Simulation summary

phosphorus diffusion via the O–Si⁴⁺–O path around site 5 (∠Si–O–Si = 129° and 154°) in Si(110)/SiO2 interface model C strained by +2.4% was studied in r2SCAN (VASP, relaxed, force limit: 0.015), where its site energy difference (final site minus initial site) equals -0.420 eV.

Within r2SCAN (VASP, relaxed, force limit: 0.015), O hopping along Si⁰-Si¹⁺-O at a Si(111)/SiO2 interface, model E (entry 21: Si-Si 2.38 Å, Si-O-Si 127°) at -1.5% strain with charge +1 is found to have a site energy difference (final site minus initial site) of 5.32 eV.

silicon diffusion via Si⁰-Si²⁺-O at the model A SiO2/Si(001) interface (entry 47, Si-Si bond length 2.36 Å, Si-O-Si bond angle 147°) was studied in PET-MAD (a learned potential), where its site energy difference (final site minus initial site) equals -1.12 eV.

Within HSE, P migration along O-Si⁴⁺-CH2 (CH2 substituting for O) at the Si(111)/SiO2 interface (model A, site 36, Si-O-Si angles 159° and 132°) is found to have a site energy difference (final site minus initial site) of 0.06 eV and a diffusion barrier of 2.90 eV.

the Si⁴⁺→O→Al hop of Se in -2.1%-strained, Al-substituted a-SiO2 (Al on Si⁴⁺ site, charge state q = -1, model B, across no. 2, θ(Si–O–Si) = 117°) was studied in HSE, where its site energy difference (final site minus initial site) equals 0.01 eV.

Within HSE06 (VASP, on relaxed structures, arrangements: 3), H migration along O-Si⁴⁺-O at the Si(001)/SiO2 interface (model B, around site 12, Si-O-Si angles 138° and 133°) is found to have a site energy difference (final site minus initial site) of -0.270 eV.

As migration along the Si¹⁺–Si²⁺–O path at the Si(110)/SiO2 interface under -1.2% strain (model C, entry 38, Si–Si bond length 2.36 Å, Si–O–Si angle 139°) was studied in HSE, where its site energy difference (final site minus initial site) equals 0.580 eV.

Pb hopping along Si⁰-Ge(for Si²⁺)-O at a Si(001)/SiO2 interface, model A (entry 3: Si-Si 2.40 Å, Si-O-Si 126°) at +2.5% strain was studied in HSE, where its site energy difference (final site minus initial site) equals -1.53 eV.

the O→O hop of Ge across Si⁴⁺ at the (001) Si/SiO2 interface (model A, site 19, θ(Si–O–Si) = 144°, 155°) was studied in r2SCAN (VASP, on a learned potential's structure), where its site energy difference (final site minus initial site) equals 1.13 eV.

B hopping along Si⁰-Si³⁺-S(for O) at a Si(110)/SiO2 interface, model C (entry 1: Si-Si 2.43 Å, Si-O-Si 123°) at -3.0% strain with charge +1 was studied in HSE06 (VASP, on a learned potential's structure, mesh: 2), where its site energy difference (final site minus initial site) equals -1.23 eV.

B migration along Si²⁺–O–Si³⁺ at the Si(001)/SiO2 interface under +3.0% strain (model B, across site 19, Si–O–Si angle 148°) was studied in PET-MAD (a learned potential), where its site energy difference (final site minus initial site) equals 0.810 eV.

the Ga jump along Si(0)-Si(2+)-O in model A of the SiO2/Si(001) interface (entry 32, with Si-Si bond length 2.36 Å and Si-O-Si bond angle 142°) was studied in r2SCAN (VASP, relaxed, repeats: 2x1x1, spin orbit: False), where its site energy difference (final site minus initial site) equals -0.440 eV.

Ge diffusion along Si⁴⁺–S_O–Si⁴⁺ in a-SiO2 (model B, crossing 9, ∠Si–O–Si = 129°) at strain ε = -3.9% was studied in HSE06 (VASP, on a learned potential's structure, spin orbit: False), where its site energy difference (final site minus initial site) equals -0.470 eV.

Within r2SCAN (CP2K, relaxed, arrangements: 2, basis: DZVP, force limit: 0.025, mesh: 1, spin orbit: False), Si hopping along O-Sn(for Si⁴⁺)-O at a Si(110)/SiO2 interface, model D (around 18: Si-O-Si 130° and 127°) is found to have a site energy difference (final site minus initial site) of 0.360 eV.

Within HSE06 (VASP, on relaxed structures, hybrid on mesh: True), the Si(001)/SiO2 interfacial Ge hop (path Si(0)-C-O, Si(2+) replaced by C, model B, entry #12, Si-Si 2.34 Å, Si-O-Si 138 deg, strain +4.0%) is found to have a site energy difference (final site minus initial site) of -2.91 eV.

Within HSE06 (VASP, on relaxed structures, arrangements: 3), the O–Si⁴⁺–O hop of Sb around site 105 (∠Si–O–Si = 144° and 167°) in a-SiO2 with one V_O is found to have a site energy difference (final site minus initial site) of -0.620 eV.